First-principles data

Formula & System & Method & Remark & log10 k_des (s⁻¹) at 200 °C & log10 k_des (s⁻¹) at 300 °C & log10 k_des (s⁻¹) at 400 °C \\
\hline
Al(pentane-2,4-dionato)Cl₂ adsorbate on CoAl(110) with mixed Al/Co termination & acac: acetylacetonate & detailed balance with unit sticking on rev-vdW-DF2 & this method missed its lab check on binding energies & -2.4 & 1.5 & 4.2 \\
CH₃CH₂CH₃* on Al/Ir-terminated IrAl(110) & - & detailed balance with unit sticking on rev-vdW-DF2 & this method missed its lab check on binding energies & 11.7 & 12.3 & 12.6 \\
AlF3 adsorbed on Al-terminated Al3Ti(110) & - & detailed balance with unit sticking on RPBE//rev-vdW-DF2 & the same calculation in rev-vdW-DF2 missed its lab check on binding energies & 0.6 & 3.3 & 5.3 \\
Al(C2H5)2(dmap) adsorbed on Al-terminated θ-CuAl2(001) & dmap: 1-dimethylamino-2-propoxide & detailed balance with unit sticking on rev-vdW-DF2 & this method missed its lab check on binding energies & 0.4 & 3.6 & 5.8 \\
HI adsorbed on Si-terminated MnP-type RhSi(011) (axes b < a < c) & - & detailed balance with unit sticking on r2SCAN+rVV10//rev-vdW-DF2 & the same calculation in rev-vdW-DF2 missed its lab check on binding energies; some starts fell apart, so it may be short-lived & 9.8 & 10.6 & 11.1 \\
Ir(211) with adsorbed CO & - & detailed balance with unit sticking on r2SCAN+rVV10//rev-vdW-DF2 & the same calculation in rev-vdW-DF2 missed its lab check on binding energies & -12.5 & -7.6 & -4.2 \\
SiCl2 adsorbed on Si-terminated tetragonal MoSi2(112) & - & detailed balance with unit sticking on RPBE//rev-vdW-DF2 & the same calculation in rev-vdW-DF2 missed its lab check on binding energies & 3.0 & 5.4 & 7.1 \\
Mo(110) with adsorbed Mo(CH₂CHCH₂)₄ & - & detailed balance with unit sticking on rev-vdW-DF2 & this method missed its lab check on binding energies & -12.2 & -7.2 & -3.6 \\
RuO₂ adsorbate on RuAl(100), Al-terminated & - & detailed balance with unit sticking on RPBE//rev-vdW-DF2 & the same calculation in rev-vdW-DF2 missed its lab check on binding energies & -39.1 & -29.3 & -22.4 \\
adsorbed cyclo[CH₂CH₂CH₂CH₂CH₂] on the Si-terminated NbSi₂(101̄2) surface & - & detailed balance with unit sticking on optB88-vdW//rev-vdW-DF2 & the same calculation in rev-vdW-DF2 missed its lab check on binding energies & 10.5 & 11.3 & 11.9 \\
Ni(111) with adsorbed NiO & - & detailed balance with unit sticking on r2SCAN+rVV10//rev-vdW-DF2 & the same calculation in rev-vdW-DF2 missed its lab check on binding energies & -31.4 & -23.0 & -17.1 \\
MoOBr/β-Mo₂N(001) (mixed Mo/N termination) & - & detailed balance with unit sticking on r2SCAN+rVV10//rev-vdW-DF2 & the same calculation in rev-vdW-DF2 missed its lab check on binding energies & -43.8 & -32.9 & -25.3 \\
cyclo[CH(SiH3)CHCHCHCH] adsorbed on Si/Ti-terminated C54-TiSi2(131) (axes a < b < c) & - & detailed balance with unit sticking on r2SCAN+rVV10//rev-vdW-DF2 & the same calculation in rev-vdW-DF2 missed its lab check on binding energies & -7.1 & -2.5 & 0.8 \\
CH3CH(CH3)OH adsorbed on Al-terminated γ-TiAl(110) & - & detailed balance with unit sticking on rev-vdW-DF2 & this method missed its lab check on binding energies & 8.2 & 9.6 & 10.5 \\
Rh(111) with adsorbed BH₂Cl & - & detailed balance with unit sticking on optB88-vdW//rev-vdW-DF2 & the same calculation in rev-vdW-DF2 missed its lab check on binding energies; some starts fell apart, so it may be short-lived & -5.5 & -1.7 & 1.0 \\
SiCl₃F adsorbate on TaSi₂(101̄2), Si-terminated & - & detailed balance with unit sticking on r2SCAN+rVV10//rev-vdW-DF2 & the same calculation in rev-vdW-DF2 missed its lab check on binding energies & 12.4 & 12.9 & 13.3 \\